First-principles data

Formula & Space group & Theory & Result & observed \\
\hline
AgCl & P63mc & GGA-PBEsol & shear modulus (VRH average) 2.31 GPa; Young's modulus E in the Hill approximation 6.79 GPa; c11 45.13 GPa; c12 40.67 GPa; c13 36.13 GPa & AgCl (Fm-3m): Young's modulus 20 GPa; AgCl (rock salt, Fm-3m): shear modulus 8.1 GPa (300 K, Hill average of single-crystal constants, ultrasonic pulse) \\
2H-AgGaO2 & - & PET-OMAD-S (machine-learned potential) & shear modulus (VRH average) 45.59 GPa; Young's modulus E in the Hill approximation 124.0 GPa; c11 232.7 GPa; c12 84.98 GPa; c13 77.97 GPa; c33 418.6 GPa & - \\